Computed values

PET-OMAD-S (machine-learned potential) run on BrCs2I5Ti (I4mm, no. 107) (remark: without LO-TO splitting) finished: highest-frequency Γ mode without LO–TO splitting = 238 cm⁻¹